Calculated properties

Q: What does DFT-r2SCAN give for a Zn atom (bonded to 4 O; to 5 O without the defect; 3.02 Å from the defect) at interstitial H (charge -1; as a hydroxyl; nearest metals Zn at 2.4 Å, Zn at 2.5 Å, In at 2.9 Å, Zn at 3.0 Å and In at 3.1 Å) in amorphous ternary oxide containing indium and zinc in a mole ratio of 1 to 2 (remark: such values missed their lab check; a learned potential made the glass; it may ionize in a larger cell; metals trap two of the electrons, and in HSE06 such forms are almost never as stable as charge +1; includes a lasting rearrangement of the glass)?
A: The QCC C_Q for Zn-67 is 28.5 MHz and the electric field gradient asymmetry parameter is 0.34.

Q: What does HSE06//r2SCAN+rVV10 give for the removal of one surface atom as GaH3(g) on H adsorbed on clean GaAs(110), coverage 8.9 nm⁻² (surface area of 1.35 nm² per cell) (remark: not checked against measurements; an upper bound)?
A: The removal energy at the easiest site found, with any ligands taken from the surface is 4.75 eV.

Task: estimate the DFT-r2SCAN result for a Zn atom (bonded to 4 O; 2.95 Å from the defect) at an O vacancy with one H 3.7 Å away (charge -1; as H on metal; the missing O was bonded to 4 Zn; the metals nearest to the vacant site are Zn at 1.3 Å, Zn at 1.7 Å, Zn at 1.7 Å, Zn at 2.8 Å and In at 3.3 Å) in amorphous ternary oxide containing indium and zinc in a mole ratio of 1 to 3 (remark: not checked against measurements; a learned potential made the glass; it may ionize in a larger cell; metals trap two of the electrons, and in HSE06 such forms are almost never as stable as charge +1; includes a lasting rearrangement of the glass; without the cell's charged background, about 0.2 eV higher per unit of positive charge; with the core hole its sign may differ).
Answer: initial-state ΔBE(Zn 1s) vs. the Zn mean in the defect-free film -0.37 eV and defect-induced initial-state shift in the Zn 1s binding energy of the same atom -0.07 eV

Task: estimate the RPBE ΔSCF on r2SCAN+rVV10 geometries result for a surface Mo atom (bonded to 10 Mo, and to 2 C and Mo of the adsorbate; 0.2 Å above the adsorbate-free surface's top heavy atom; one of 3 alike) beside intact adsorbed Mo(C6H6)2 on Mo(110) (clean surface) (coverage = 0.89/nm2) (remark: its lab check passed, but had no case like this; partly dissociated, with a bond stretched by over 18%).
Answer: binding energy of the Mo 3d5/2 photoemission line (zero at the Fermi level, calibrated using one measured line) 227.97 eV and Mo 3d5/2 BE shift from the substrate signal 0.08 eV

Q: What does RPBE//rev-vdW-DF2 give for OH* → H* + O* on Al-terminated Ni₂Al₃(101̄1)?
A: The activation energy (E_a) relative to the adsorbed reactant state is 1.00 eV.

Task: estimate the PBEsol on HSE06 geometries result for Nb on Mg's site in MgO [Fm-3m] (charge 0, spin 3/2, about Oh symmetry, nucleus: Nb with 6 O at 2.21 Å, part of the defect and with the most spin).
Answer: spin density integrated over the atom's Voronoi cell 2.084 electrons

Q: What does RPBE at r2SCAN's lattice give for the complex formed by Sn-site Zn and O-site N (Zn_Sn–N_O) in cassiterite (tin(IV) oxide) (defect charge +3, C1 point symmetry)?
A: The interatomic distance d_N–O from the defect N, averaged over 2 adjacent O atoms is 1.278 Å.

Task: estimate the r2SCAN on r2SCAN+rVV10 geometries result for an F atom (bonded to Si, and to Hf of the surface) of intact adsorbed SiF2 on (1̄11)-oriented monoclinic HfO₂ after surface hydroxylation (2.3 × 10¹⁴ terminal and 2.3 × 10¹⁴ bridging OH groups/cm²) (coverage = 0.76/nm2).
Answer: Bader effective charge of fluorine in the ground state -0.86 e, QTAIM charge of F in the presence of the core hole, including the hole's charge -0.07 e and Bader electrons gained by the adsorbate upon core-hole creation (overestimates the charge transfer) 0.23

Task: estimate the PBE0-D3(BJ)//ωB97X-D3(BJ) result for the gas-phase dissociative ionization e⁻ + YH(NEtMe)2 → YH(NEtMe) + NEtMe⁺ (rearranged) + 2 e⁻ (remark: not checked against measurements).
Answer: E_th (thermochemical, 0 K) 8.81 eV

Task: estimate the result of a mean-field microkinetic model on optB88-vdW//rev-vdW-DF2 (worse than guessing on published processes) for thermal (plasma-free) ALD of Ru on Ru(101̄1), Ru(tmm)(CO)₃ + O₂ chemistry (doses: 10 Pa for 2 s then 100 Pa for 10 s, with 5 s purges, tmm: trimethylenemethane) (remark: this model missed its lab check; the model has no sink for the precursor's carbon, so any that stays limits growth; saturation is unsure, as dense layers rebuild the surface).
Answer: minimum ALD-window substrate temperature (50–400 °C scanned) 100 °C

Q: What does PBEsol ΔSCF on r2SCAN+rVV10 geometries give for a C atom (in C8H24N4Ta; bonded to 3 H and N; one of 8 alike) of the adsorbed product of the step Ta(NMe2)5 → Ta(NMe2)4* + NMe2* on Cu(111) (clean surface) (coverage = 1.14/nm2) (remark: not checked against measurements; the product may have lower forms; the hole is probably overscreened in this small cell)?
A: The C 1s binding energy plus the adsorbate-free surface's work function, minus the 1s binding energy of C bonded to 3 H and N in gas-phase Ta(NMe2)5 is 0.40 eV.

Task: estimate the DD-PBE0 on HSE06 geometries result for La on Hf's site next to interstitial H in HfSiO4 [I41/amd] (charge +2, spin 1, about C1 symmetry, nucleus: H with 1 O at 0.99 Å and 1 La at 2.65 Å, part of the defect, 6.68 Å from the atom with the most spin) (remark: the defect's images may have set the spin's place).
Answer: A_iso(¹H) -0.02 MHz, electron–nuclear dipolar coupling A_dip of ¹H (A∥ = A_iso + 2A_dip) 0.17 MHz and spin density integrated over the atom's Voronoi cell 0.000 electrons

Task: estimate the optB88-vdW//rev-vdW-DF2 result for the elementary step RuO(OH)* → RuO* + OH* on RuAl(110) with mixed Al/Ru termination (remark: the same calculation in rev-vdW-DF2 missed its lab check).
Answer: activation energy (E_a) relative to the adsorbed reactant state 0.63 eV

Q: What does r2SCAN+rVV10 on rescaled PBEsol geometries give for the (243) face of nickel (Ni) [Fm3̄m] (unreconstructed (111) vicinal) (remark: not checked against measurements)?
A: The E_surf is 2.78 J m-2.
In the lab, Ni (fcc, Fm-3m) shows a mean surface energy of 2.27 J/m² (best value, extrapolated to 0 K).

Q: What does RPBE//r2SCAN+rVV10 give for the reaction N-TaCl4* + H → N-TaCl3* + HCl (ligand's removal by a hydrogen atom; following N-H* + TaCl5 → N-TaCl4* + HCl; the grafted Ta is bonded to one N of the surface) on θ-TaN(0001), with a full layer of NH in the places of the next N (0.89 nm² cell) (remark: not checked against measurements; its electronic state is in doubt)?
A: The binding energy before reaction (negative if bound) is 0.08 eV.

Q: What does G0W0@ωB97X-D3(BJ)//ωB97X-D3(BJ) give for gaseous Si(OH)(OEt)3 (name: triethoxy(hydroxy)silane)?
A: The negative of the energy of occupied level 19 relative to vacuum, counted from the highest, degenerate levels grouped is 18.5 eV.

Q: What does ωB97X-D3(BJ) give for the transition state of the gas-phase oxidative addition Cu(hfac) + CH3CH2I → Cu(C2H5)(hfac)I (singlet path; hfac: hexafluoroacetylacetonate)?
A: The imaginary frequency ν‡ (absolute value) is 159 cm⁻¹ and the Hirshfeld charge of the first reactant fragment is -0.06 e.

Q: What does RPBE at r2SCAN's lattice give for N on O's site next to Y on Zr's site in monoclinic ZrO2 [P21/c] (charge +4, at a 3-fold site of O, C1 symmetry, local vibrational mode: the 3rd highest of 3) (remark: its lab check passed, but had no case like this; the structure may be metastable in r2SCAN)?
A: The harmonic vibrational wavenumber is 872 cm⁻¹.

Task: estimate the binary-encounter-Bethe (BEB) theory on G0W0 levels//ωB97X-D3(BJ) result for gaseous InF3(CO) (name: carbonyltrifluoroindium) (remark: not checked against measurements).
Answer: energy of the electron-impact ionisation cross-section maximum 112 eV

Q: What does DFT-PBEsol give for the band of the bend of OH bonded to Ga (the lower in wavenumber of 2 such; one mode per cell) at the reacting site before the step O-H* + HfCl4 → O-HfCl3* + HCl on amorphous InGaZnO₄ surface with 6.9 OH groups per nm² (in-plane cell area of 1.2 nm²) (remark: not checked against measurements; one small patch, and a learned potential made the glass)?
A: The infrared band strength per cell for out-of-plane polarisation is 23 km/mol.

Task: estimate the rev-vdW-DF2 result for AlH(CH₃) on Al/Co-terminated CoAl(110) with 3.3 preadsorbed PF₃ per nm² (in-plane cell area 0.91 nm²) (remark: a bond is so stretched that an adsorbate may be little more than its pieces).
Answer: shortest Al–Co bond length between adsorbate and surface 2.35 Å, shortest adsorbate-surface Al-Al bond length 2.82 Å, shortest H–Co bond length between adsorbate and surface 1.53 Å, aluminum–carbon bond length in the adsorbate 1.95 Å and carbon–hydrogen bond length in the adsorbate 1.10 Å

Q: What does HISS give for In_P near the interface of pseudomorphic In₀.₅Ga₀.₅As on InP(001) (d = 5.2 Å from interface 1 into InP, NN: 4 In) (remark: one site in one model; one charge is only metastable; the same calculation in HSE06 missed its lab check)?
A: The -1/-2 trap level above the In₀.₅Ga₀.₅As valence band edge is 1.02 eV.

Q: What does r2SCAN on HSE06 geometries give for Al on Si's site next to Sc on Si's site in 4H-SiC [P63mc] (4H polytype, charge -1, spin 1/2, on the hexagonal site of Si and the quasi-cubic site of Si, about Cs symmetry, nucleus: C with 3 Si at 1.85 Å and 1 Al at 1.95 Å, 3.08 Å from the atom with the most spin, mean of 2 alike)?
A: The spin density integrated over the atom's Voronoi cell is 0.026 electrons.

Task: estimate the DFT-r2SCAN result for an O atom (of a hydroxyl; neighbours In at 2.22 Å (which has 5 O), In at 2.23 Å (5 O), In at 2.23 Å (6 O); H at 1.019 Å; 1.02 Å from the defect) at interstitial H (charge +1; as a hydroxyl; nearest metals Ga at 2.4 Å, In at 2.6 Å, In at 2.6 Å, In at 2.7 Å and In at 2.9 Å) in amorphous ternary oxide containing indium and gallium in a mole ratio of 1 to 1 (remark: such values missed their lab check; a learned potential made the glass).
Answer: ¹⁷O QCC (C_Q) -3.39 MHz and electric field gradient asymmetry parameter 0.79

Q: What does DFT-r2SCAN give for an N dangling bond (backed by three Ga) with added OH near the interface of Si3N4 on the polar faces of GaN (1.0 Å deep in GaN, interface 2, N-face (0001̄) GaN/Si₃N₄) (remark: one site in one model; the site was built around H, so may be tight; a lower structure may be missing; a nearby site is lower; a lower state of another sort isn't counted; its depth differs with its charge; not checked against measurements)?
A: The ΔE_pass vs. O₂ and H₂ molecules, Fermi level at the GaN midgap (exothermic < 0) is -1.27 eV and the passivation reaction energy (negative if exothermic) from H₂O, releasing 1/2 H₂, Fermi level at mid-gap of GaN is 1.21 eV.

Task: estimate the HSE06 on r2SCAN+rVV10 geometries result for antipolar orthorhombic (Pbca) HfO2 with Si on 6.25% of the cation sites and Ti on 6.25% of the cation sites (stress-free, one quasi-random Hf28Si2Ti2O64 cell) (remark: not checked against measurements; the polar phase is strongly distorted).
Answer: ΔE_HOMO relative to the polar Pca2_1 phase, aligned at the anions 0.20 eV and conduction-band-minimum shift from the polar Pca21 phase's value, anion-aligned -0.10 eV

Q: What does DD-PBE0 on HSE06 geometries give for Ta on Hf's site in HfZrO4 [Pc] (polar orthorhombic phase, Hf and Zr in alternate (001) planes, charge -1, spin 1, about C1 symmetry, nucleus: Hf with 7 O at 2.05 to 2.27 Å, 3.53 Å from the atom with the most spin) (remark: hardly checked against measurements for such a metal; the isotropic part lacks core polarization)?
A: The ¹⁷⁷Hf Fermi contact hyperfine interaction is 5.92 MHz and the axial part (A∥ − A_iso)/2 of the ¹⁷⁷Hf hyperfine tensor is 0.24 MHz.

Task: estimate the RPBE//r2SCAN+rVV10 result for the reaction O-Si(OEt)3* + H2 → O-SiH(OEt)2* + EtOH (co-reactant's ligand exchange; following O-H* + Si(OEt)4 → O-Si(OEt)3* + EtOH; the grafted Si is bonded to one O of the surface) on (101)-oriented alpha-cristobalite SiO₂ with a silanol number of 4.9 OH/nm2 (all single silanols) (in-plane supercell area of 1.63 nm²) (remark: not checked against measurements).
Answer: initial-state adsorption energy ΔE_ads (negative if energetically favourable) 0.03 eV, E(separated products) − E(separated reactants) 0.76 eV, energy of reaction with all products still adsorbed, relative to the isolated reactants 0.77 eV and E_des of the gas-phase product -0.02 eV

Q: What does optB86b-vdW on r2SCAN geometries give for Ta migration by the vacancy mechanism in TiSi2 [Cmcm] (on Ti's site, paired with a vacancy of Ti, axes a < c < b) (remark: not checked against measurements; an upper bound; activation energies built on it missed their lab check)?
A: The migration barrier E_m (∥ [100]) is 5.32 eV, the upper limit of the migration energy within the (010) plane is 5.64 eV, the upper bound on the barrier to 3D long-range migration, E_m is 7.14 eV and the highest saddle-point energy for solute jumps, relative to the most stable solute–vacancy pair is 4.33 eV.

Q: What does LAK on r2SCAN geometries give for an O atom (neighbours Ga at 1.89 Å (which has 4 O), Ga at 1.93 Å (5 O), In at 2.23 Å (6 O), In at 2.51 Å (5 O); 3.37 Å from the defect) at an O vacancy holding one H (charge +1; as H on metal; the missing O was bonded to 1 In, 1 Ga and 2 Zn; nearest metals Zn at 1.9 Å, Zn at 2.0 Å, Ga at 2.1 Å, In at 2.4 Å and In at 3.3 Å) in amorphous In-Ga-Zn oxide (In:Ga:Zn = 2:3:1) (remark: such values missed their lab check; a learned potential made the glass; the sign means little, as η is near 1)?
A: The ¹⁷O QCC (C_Q) is -2.19 MHz and the electric field gradient asymmetry parameter is 0.84.

Task: estimate the HSE06 on r2SCAN geometries result for an O atom (neighbours Ga at 1.88 Å (which has 5 O), Ga at 1.91 Å (4 O), Ga at 2.00 Å (4 O); 2.5 Å from the defect) at interstitial H (charge -1; as H on metal; nearest metals Ga at 1.6 Å, Ga at 2.3 Å, Ga at 2.4 Å, Ga at 2.8 Å and Ga at 3.0 Å) in amorphous ternary oxide containing indium and gallium in a mole ratio of 1 to 5 (remark: such values missed their lab check; a learned potential made the glass; usually not the lowest form at this charge).
Answer: ¹⁷O QCC (C_Q) 4.92 MHz and electric field gradient asymmetry parameter 0.89

Task: estimate the transition-state theory with Eckart tunneling on ωB97M-V//ωB97X-D3(BJ) result for the oxidative addition IrCl(CO)₂(g) + SiH₂Cl₂(g) → Ir(SiH₂Cl)Cl₂(CO)₂(g) (remark: this method missed its lab check on rates; overstated, as the saddle lies below the reactants; may be far slower at low pressure).
Answer: log10 of the ratio of reaction rate to collision rate at 100 °C in the high-pressure limit -1.3, log10 of the ratio of reaction rate to collision rate at 200 °C in the high-pressure limit -2.3 and log10 of the ratio of reaction rate to collision rate at 300 °C in the high-pressure limit -2.9